First-principles data

BEEF-vdW on rescaled rev-vdW-DF2 geometries predicts that Nb filling a single Ni vacancy 3.8 Å beneath the δ-Ni$_2$Si(100) surface with Ni termination (b < a < c setting) (remark: the same calculation in rev-vdW-DF2 missed its lab check on pure metals; the clean slab may be magnetic; a whole plane shifted sideways, so it may depend on the slab's size) has a substitution energy (Nb taken from solid Nb, Ni returned to ferromagnetic solid Ni) of 1.19 eV. BEEF-vdW on rescaled rev-vdW-DF2 geometries predicts that Al/Ru-terminated RuAl(110) with one Ru atom 4.2 Å below the surface replaced by Sb (remark: the same calculation in rev-vdW-DF2 missed its lab check on pure metals) has a substitution energy (Sb taken from gaseous SbH3 minus 3/2 H2, Ru returned to solid Ru) of 0.43 eV. r2SCAN+rVV10 on rescaled rev-vdW-DF2 geometries predicts that a single In_Sc defect 4.8 Å beneath the Sc-terminated ScSi(010) surface (axes c < a < b) (remark: the same calculation in rev-vdW-DF2 missed its lab check on pure metals) has a substitution energy (In taken from gaseous InH3 minus 3/2 H2, Sc returned to solid Sc) of 0.91 eV. BEEF-vdW on rescaled rev-vdW-DF2 geometries predicts that the IrSi(011) slab with one Zr atom substituted at the Ir site 0.6 Å below its Si-terminated surface (indexed with b < a < c, Zr off-site after relaxation) (remark: the same calculation in rev-vdW-DF2 missed its lab check on pure metals) has a substitution energy (Zr taken from solid Zr, Ir returned to solid Ir) of 0.14 eV.